a-Al2O3 slab with 7.2 surface OH per nm², reaction O-H* + Si2H6 → O-SiH3* + SiH4, 1.11 nm² cell, gas at 10 Pa by transition-state theory on HSE06-D3(BJ)//r²SCAN+rVV10 (remark: not checked against measurements; one patch of a glass that a learned potential made; other bonds change too; the slab has a lower form) => Arrhenius activation energy for desorption of the gaseous product at 250 °C 0.24 eV, 250 °C desorption rate constant of the gaseous product, as log10(k/s⁻¹) 11.3
β-Si3N4(0001) surface terminated with 6.0 OH nm⁻² and 6.0 NH nm⁻², reaction Ru(dmbd)(CO)3 → Ru(dmbd)(CO)2* + CO (Ru(dmbd)(CO)3 = tricarbonyl(2,3-dimethylbutadiene)ruthenium), 1.50 nm² cell, gas at 10 Pa by transition-state theory on rev-vdW-DF2//r²SCAN+rVV10 (remark: not checked against measurements; the slab has a lower form; with estimated vibrations) => Arrhenius activation energy for desorption of the gaseous product at 250 °C 0.08 eV, 250 °C desorption rate constant of the gaseous product, as log10(k/s⁻¹) 12.4
amorphous SiO2 with 4.1 OH per nm², reaction C2H5O* + H2 → EtOH + H* at a full inhibitor layer of ethanol (bound by EtOH + OH* → C2H5O* + H2O; 3.4 per nm²), 1.45 nm² cell, gas at 10 Pa by transition-state theory on r²SCAN+rVV10 (remark: this method missed its lab check on layers' densities and losses; one patch of a glass that a learned potential made; the slab has a lower form) => Arrhenius activation energy for desorption of the gaseous product at 250 °C 0.36 eV, base-10 logarithm of the Arrhenius A factor for release of the gaseous product from the surface, in s⁻¹, at 250 °C 16.0, 250 °C desorption rate constant of the gaseous product, as log10(k/s⁻¹) 12.5
a-HfO2 slab with 6.7 surface OH per nm², reaction O-H* + Zr(NMe2)4 → O-Zr(NMe2)3* + HNMe2 (Zr(NMe2)4 = tetrakis(dimethylamido)zirconium), 1.19 nm² cell, gas at 10 Pa by transition-state theory on HSE06-D3(BJ)//r²SCAN+rVV10 (remark: not checked against measurements; an upper limit; one patch of a glass that a learned potential made; with estimated vibrations) => Arrhenius activation energy for desorption of the gaseous product at 250 °C 0.91 eV, 250 °C desorption rate constant of the gaseous product, as log10(k/s⁻¹) 10.5
AlN(0001), with NH2 on three in four of the top Al atoms and NH3 on the rest, reaction Mo(CO)6 → Mo(CO)5* + CO, 1.00 nm² cell, gas at 10 Pa by transition-state theory on rev-vdW-DF2//r²SCAN+rVV10 (remark: not checked against measurements; the polar slab has an unscreened field) => Arrhenius activation energy for desorption of the gaseous product at 250 °C 0.09 eV, 250 °C desorption rate constant of the gaseous product, as log10(k/s⁻¹) 12.9